We ran r2SCAN on trigonal SbBP2 [P3m1, #156] and found that its N(E) within ~0.2 eV of E_F is 0.200 states/eV per atom and its mean Fermi velocity ⟨v_F⟩ is 3.714 10⁵ m/s.

When tetragonal Nb2S5 [I4/mmm, #139] (P = 4 GPa) is calculated with PBE, the N(E) within ~0.2 eV of E_F is 0.399 states/eV per atom.

When trigonal ordered VS0.5Se1.5 [P3m1, #156] is calculated with PBE, the N(E) within ~0.2 eV of E_F is 0.444 states/eV per atom, the electron spin polarization in an energy window around E_F is -40.98 % and the largest local spin magnetic moment μ_spin is 1.127 μB.

When Ba2FeTeO6 [Fm-3m] is calculated with revPBE (remark: doubtful), the N(E) within ~0.2 eV of E_F is 0.065 states/eV per atom and the electron spin polarization in an energy window around E_F is -48.13 %.

We ran vdW-DF-C09 on orthorhombic La2AuGe3Si3 [Amm2, #38] (P = 1 GPa) and found that its N(E) within ~0.2 eV of E_F is 0.263 states/eV per atom.

When NiZnN2Cl2 [Amm2] is calculated with LDA, the N(E) within ~0.2 eV of E_F is 0.422 states/eV per atom.

We ran PBE on trigonal HgMnS2 [P3m1, #156] (keeping the CdMnS2 lattice) (remark: doubtful) and found that its N(E) within ~0.2 eV of E_F is 0.040 states/eV per atom and its electron spin polarization in an energy window around E_F is 25.60 %.

We ran PBE on tetragonal Ti2TaNbRu4 [P4/mmm, #123] (ε_[110] = +1%, uniaxial) (remark: doubtful) and found that its N(E) within ~0.2 eV of E_F is 0.873 states/eV per atom.

We ran LDA on rhombohedral NbMoCN [R3m, #160] (under biaxial strain of -1% in the (0001) plane) and found that its N(E) within ~0.2 eV of E_F is 0.372 states/eV per atom and its mean Fermi velocity ⟨v_F⟩ is 5.408 10⁵ m/s.

When trigonal Co2NiSi6 [P-3m1, #164] (under +3.6% shear between [1-100] and [11-20]) is calculated with PBEsol, the N(E) within ~0.2 eV of E_F is 0.238 states/eV per atom.

We ran rev-vdW-DF2 on trigonal TiPdTe4 [P-3m1, #164] (keeping the HfPdTe4 lattice) and found that its N(E) within ~0.2 eV of E_F is 0.533 states/eV per atom, its unscreened plasma energy averaged over polarisation directions is 2.350 eV, its ω_p (basal plane) is 2.597 eV, its bare c-axis plasma frequency ω_p,c is 1.755 eV, its ρ_0λ averaged over transport directions is 34.17 10⁻¹⁶ Ω m² and its resistivity–mean free path product in the basal plane is 27.74 10⁻¹⁶ Ω m².

When SiC [R3m] is calculated with GFN1-xTB (tight binding), the N(E) within ~0.2 eV of E_F is 0.142 states/eV per atom.

We ran r2SCAN+rVV10 on hexagonal ordered Ta0.5Nb0.5N [P-6m2, #187] and found that its N(E) within ~0.2 eV of E_F is 0.499 states/eV per atom.

We ran vdW-DF-cx on tetragonal Fe2RuPt [P4/mmm, #123] (P = 2 GPa) and found that its N(E) within ~0.2 eV of E_F is 1.461 states/eV per atom, its electron spin polarization in an energy window around E_F is -32.07 % and its largest local spin magnetic moment μ_spin is 2.446 μB.

When SnNbS2Se2 [P3m1] is calculated with PBE+D3(BJ), the N(E) within ~0.2 eV of E_F is 0.407 states/eV per atom, the VRH shear modulus G is 24.74 GPa, the Hill-averaged Young's modulus is 61.55 GPa, the c11 is 129.5 GPa, the c12 is 33.08 GPa and the c13 is 11.84 GPa.

We ran PBE on MoP [P-6m2] and found that its N(E) within ~0.2 eV of E_F is 0.405 states/eV per atom and its mean Fermi velocity ⟨v_F⟩ is 6.025 10⁵ m/s.